Simulation summary

Task: estimate the r²SCAN+rVV10 result for monoclinic lead fluoride (Pb<sub>2</sub>F<sub>3</sub>) in P2<sub>1</sub>/m, #11.
Answer: volume 17 Å³/atom

Q: What does r²SCAN give for La2PdIrO6 in C2/m?
A: The volume is 13 Å³/atom.

Q: What does r²SCAN give for hexagonal manganese nickel silicide (MnNiSi) in P-62m, #189?
A: The volume is 12 Å³/atom.

Q: What does r²SCAN give for orthorhombic samarium nickel carbide (Sm<sub>5</sub>Ni<sub>3</sub>C) in Cmcm, #63?
A: The volume is 22 Å³/atom.